According to PBE, the (110) surface of Ge7Si [C2/m] (13.0 Å film, hydrogen-capped) has a surface energy relative to the bulk and H2 molecules of 0.298 J/m².
According to PET-MAD-S 1.6 (machine-learned potential), the (11-20) surface of SiGe [P3m1] (6.0 Å film, hydrogen-capped) has a surface energy relative to the bulk and H2 molecules of 0.320 J/m².
At the r²SCAN+SOC level, the (311) surface of alpha-Sn [Fd-3m] (12.0 Å film, hydrogen-capped) (remark: doubtful: it includes the strain energy of another functional's geometry) shows a surface energy relative to the bulk and H2 molecules of 0.608 J/m².
At the LDA level, a (001)-oriented surface of germanium-III (7.0 Å film with H-terminated surfaces) (remark: doubtful: it includes the strain energy of another functional's geometry) shows a surface energy relative to the bulk and H2 molecules of 0.207 J/m².
According to r2SCAN, a (11-20)-oriented surface of SnGeSi [P3m1] (8.3 Å film with H-terminated surfaces) (remark: doubtful: it includes the strain energy of another functional's geometry) has a surface energy relative to the bulk and H2 molecules of 0.243 J/m².
At the PBE level, a (110)-oriented surface of elemental silicon-I (9.7 Å film with H-terminated surfaces) shows a surface energy relative to the bulk and H2 molecules of 0.139 J/m².
According to PET-OMAD-S (machine-learned potential), a (11-20)-oriented surface of SnSi2Ge3 [P3m1] (4.1 Å film with H-terminated surfaces) has a surface energy relative to the bulk and H2 molecules of 0.242 J/m².
At the PBEsol level, a (001)-oriented surface of ordered Si0.5Sn0.5 [Pmma] (12.1 Å film with H-terminated surfaces) shows a surface energy relative to the bulk and H2 molecules of 0.821 J/m².
According to PW91, a (10-10)-oriented surface of 4H-carborundum [P63mc] (10.7 Å film with H-terminated surfaces) (remark: doubtful: it includes the strain energy of another functional's geometry) has a surface energy relative to the bulk and H2 molecules of -0.095 J/m².
According to PBEsol, the (110) surface of SnSiGe2 [I-42d] (6.3 Å film, hydrogen-capped) (remark: doubtful: it includes the strain energy of another functional's geometry) has a surface energy relative to the bulk and H2 molecules of 0.347 J/m².
At the PBEsol level, a (010)-oriented surface of SnGe5 [Imm2] (18.5 Å film with H-terminated surfaces) shows a surface energy relative to the bulk and H2 molecules of 0.390 J/m².
According to PBEsol, a (11-20)-oriented surface of ordered Sn0.75Si0.25 [P3m1] (4.4 Å film with H-terminated surfaces) has a surface energy relative to the bulk and H2 molecules of 0.322 J/m².
At the PBE level, a (110)-oriented surface of ordered Sn0.5Ge0.5 [F-43m] (4.4 Å film with H-terminated surfaces) shows a surface energy relative to the bulk and H2 molecules of 0.397 J/m².
According to PBEsol, a (010)-oriented surface of GeSi5 [Imm2] (11.6 Å film with H-terminated surfaces) has a surface energy relative to the bulk and H2 molecules of 0.182 J/m².
According to PET-OMat-S (machine-learned potential), a (010)-oriented surface of ordered Ge0.125Si0.875 [Cmm2] (14.2 Å film with H-terminated surfaces) has a surface energy relative to the bulk and H2 molecules of 0.351 J/m².
According to MACE-MPA-0 (machine-learned potential), a (110)-oriented surface of zincblende tin monocarbide (5.3 Å film with H-terminated surfaces) has a surface energy relative to the bulk and H2 molecules of -0.578 J/m².